DFT results

Formula, Symmetry, Case, Method, Remark, Result
monoclinic lanthanum niobate, -, -, PBEsol, -, lowest optical phonon at the zone centre (negative if imaginary) 112.2 cm⁻¹; mean lattice thermal conductivity at 300 K 3.581 W/(m K); mean lattice thermal conductivity at 300 K with a single isotope of each element 3.583 W/(m K)
HfTeSe, C2/m, -, r²SCAN+D3(BJ), -, lowest optical phonon at the zone centre (negative if imaginary) 57.04 cm⁻¹
InB2N2P, I-4m2, -, vdW-DF2, without LO-TO splitting, highest zone-center phonon frequency 832 cm⁻¹
MgZnAl, F-43m, -, PET-OMAD-S (machine-learned potential), -, longitudinal speed of sound in a polycrystal 5.397 km/s; transverse speed of sound in a polycrystal 3.001 km/s; elastic Debye temperature 372.7 K
MgZrCo, Cmcm, pressure: 3 GPa, vdW-DF3-opt1, -, density of states within about 0.2 eV of the Fermi level 0.675 states/eV per atom
beta-gold monoselenide, -, +1.5% uniaxial strain parallel to [001], rVV10, -, lowest optical phonon at the zone centre (negative if imaginary) 53.08 cm⁻¹
Sn7C, Pmm2, +1.5% uniaxial strain along [001], MS2, -, computed band gap 0.00 eV
CoCu2In2, P3m1, -, PBEsol, -, volume 15.9 Å³ per atom
Rh2Co3Ni, C2/m, +2% uniaxial strain parallel to [001], PBEsol+SOC, -, "density of states within about 0.2 eV of the Fermi level 1.397 states/eV per atom; largest spin moment on one atom 1.820 μB; largest orbital moment on one atom, in size 0.083 μB"
Sr2ZnCdO2Te2, Cm, -, PBEsol, -, volume 24.3 Å³ per atom
TaNb3TiN5, P3m1, -, PET-OMat-S (machine-learned potential), -, shear modulus (Hill average) 203.2 GPa; Young's modulus (Hill average) 498.9 GPa; elastic constant C11 567.4 GPa; elastic constant C12 169.3 GPa; elastic constant C13 139.0 GPa; elastic constant C33 728.5 GPa
LaYAl2In2, P-3m1, -, mBEEF, doubtful: it includes the strain energy of another functional's geometry, formation energy -0.54 eV per atom